Computed values

the decomposition of surface-bound SiH₃N(CH₃)₂ to surface-bound SiH₂N(CH₃)₂ and hydrogen adatom on Mo(111) was studied in optB88-vdW//rev-vdW-DF2 (remark: the same calculation in rev-vdW-DF2 missed its lab check; it probably has a faster way to split), where its energy barrier for the surface reaction from the adsorbed initial state equals 0.02 eV and its energy of the activated complex relative to the reactant in the gas phase equals -2.22 eV.